Computed values

We ran DFT (r2SCAN) on rhombohedral GeSe and found that its lowest zone-centre optic mode frequency (negative when imaginary) is 121.1 cm^-1.
When GaInN4Sc2 (Pmmm) is calculated with PET-OMat-S (machine-learned potential), the lowest zone-centre optic mode frequency (negative when imaginary) is -60.10 cm^-1.
We ran PET-MAD-S 1.6 (machine-learned potential) on GaSi11 (Cm) and found that its lowest zone-centre optic mode frequency (negative when imaginary) is 57.68 cm^-1.
When Bi2GaInO6 (P-6m2) is calculated with DFT-PBEsol, the lowest zone-centre optic mode frequency (negative when imaginary) is 45.88 cm^-1 and the average high-frequency dielectric constant is 5.978.
When AsMo (I41md) (constrained to the TaAs lattice) is calculated with DFT (r2SCAN), the lowest zone-centre optic mode frequency (negative when imaginary) is 109.7 cm^-1.
When Fe2Mn3Ni5 (P4/mmm) is calculated with PET-OMat-S (machine-learned potential), the lowest zone-centre optic mode frequency (negative when imaginary) is 82.66 cm^-1.
When B2 AlRu (Pm-3m) (+2.4% uniaxial deformation along [110], cell otherwise fixed) is calculated with PET-MAD-S 1.6 (machine-learned potential), the lowest zone-centre optic mode frequency (negative when imaginary) is 289.1 cm^-1.
We ran PET-OMat-S (machine-learned potential) on B3Pt4 (C2/c) and found that its lowest zone-centre optic mode frequency (negative when imaginary) is 38.65 cm^-1.
We ran PET-OMat-S (machine-learned potential) on HfTaNbVO8 (Cmm2) and found that its lowest zone-centre optic mode frequency (negative when imaginary) is 71.24 cm^-1.
We ran MACE-MPA-0 (machine-learned potential) on GeZr2O6 (C222) and found that its lowest zone-centre optic mode frequency (negative when imaginary) is -37.65 cm^-1.
When N2TaTi (P4/mmm) is calculated with CHGNet 0.3.0 (machine-learned potential), the lowest zone-centre optic mode frequency (negative when imaginary) is -133.5 cm^-1.
When ordered Hg0.5Zn0.5S (P63mc) is calculated with PET-MAD-S 1.6 (machine-learned potential), the lowest zone-centre optic mode frequency (negative when imaginary) is 20.98 cm^-1.
In experiments on unstrained AgAlS2 (chalcopyrite, I-42d), the refractive index is 2.3. When AgAlS2 (P3m1) (-1% strain applied along the [1-100] axis) is calculated with DFT (r2SCAN), the lowest zone-centre optic mode frequency (negative when imaginary) is 34.30 cm^-1, the average high-frequency dielectric constant is 6.830 and the n_avg (long-wavelength limit, mean over directions) is 2.614.
We ran DFT-PBEsol on a sheet of FeTe (remark: doubtful: the cells may be in different spin or electronic states, so their differences needn't come from the stated change) and found that its lowest zone-centre optic mode frequency (negative when imaginary) is 88.62 cm^-1.
In the lab, O2Si (amorphous) shows a refractive index of 1.46 (glass). In the lab, O2Si (α-quartz, P3121) shows an electronic permittivity of 2.4. We ran DFT-PBE on orthorhombic tridymite (O2Si) (C2221) and found that its lowest zone-centre optic mode frequency (negative when imaginary) is 46.97 cm^-1, its average high-frequency dielectric constant is 2.191 and its n_avg (long-wavelength limit, mean over directions) is 1.480.
When Bi4SeTe2 (R-3m) is calculated with PET-OMAD-S+D3(BJ) (machine-learned potential), the lowest zone-centre optic mode frequency (negative when imaginary) is 37.51 cm^-1.
When HfO6Pb2Ti (P4mm) is calculated with MACE-MPA-0 (machine-learned potential), the lowest zone-centre optic mode frequency (negative when imaginary) is -92.99 cm^-1.
We ran DFT (LDA) on CIn (P63mc) (constrained to the InN lattice) and found that its lowest zone-centre optic mode frequency (negative when imaginary) is 71.71 cm^-1.
We ran SevenNet-l3i5 (machine-learned potential) on Co2Ni2SnGe (P3m1) and found that its lowest zone-centre optic mode frequency (negative when imaginary) is 72.21 cm^-1.
We ran MACE-MPA-0 (machine-learned potential) on ordered Ta0.5Nb0.5N (Amm2) and found that its lowest zone-centre optic mode frequency (negative when imaginary) is 96.32 cm^-1.
We ran PET-MAD-S 1.6 (machine-learned potential) on an ultrathin sheet of ordered W0.5Mo0.5Se2 (under an in-plane biaxial strain of -1%) and found that its lowest zone-centre optic mode frequency (negative when imaginary) is 104.0 cm^-1.
We ran DFT-PBEsol on ordered MgSe0.25Te0.75 (P-4m2) (+1.5% (100) biaxial strain) and found that its lowest zone-centre optic mode frequency (negative when imaginary) is 42.53 cm^-1.
We ran MACE-MPA-0 (machine-learned potential) on TaNbS5 (P2/m) and found that its lowest zone-centre optic mode frequency (negative when imaginary) is -28.62 cm^-1.
When Fe2Pd (C2/c) is calculated with MACE-MPA-0 (machine-learned potential), the lowest zone-centre optic mode frequency (negative when imaginary) is 93.46 cm^-1.
We ran MACE-MPA-0 (machine-learned potential) on LaNaO6Zr2 (P4/mmm) and found that its lowest zone-centre optic mode frequency (negative when imaginary) is -97.17 cm^-1.
When B1 InN (+0.8% strain applied along the [001] axis) is calculated with MACE-MPA-0 (machine-learned potential), the lowest zone-centre optic mode frequency (negative when imaginary) is 174.0 cm^-1.
We ran PBE+D3(BJ) on GaNaSeTe (R3m) and found that its lowest zone-centre optic mode frequency (negative when imaginary) is -52.41 cm^-1.
When rutile (O2Ti) (+0.5% (001) biaxial strain) is calculated with DFT-PBEsol (remark: doubtful: two programs disagree under PBEsol), the lowest zone-centre optic mode frequency (negative when imaginary) is 42.45 cm^-1.
When CoFeLa2Si2 (P-4m2) is calculated with DFT-PBE, the lowest zone-centre optic mode frequency (negative when imaginary) is 96.40 cm^-1.
When CdHgSSe (P3m1) (+0.8% uniaxial strain along [0001]) is calculated with DFT-PBEsol, the lowest zone-centre optic mode frequency (negative when imaginary) is 27.30 cm^-1.
When AlIrRuTi (P4mm) ((110) biaxial strain, ε_∥ = +3.6%, ε_⊥ = 0) is calculated with MACE-MPA-0 (machine-learned potential), the lowest zone-centre optic mode frequency (negative when imaginary) is 99.77 cm^-1.
We ran GFN1-xTB (tight binding) on GaP (under +4.5% shear between [110] and [001]) and found that its lowest zone-centre optic mode frequency (negative when imaginary) is 287.4 cm^-1.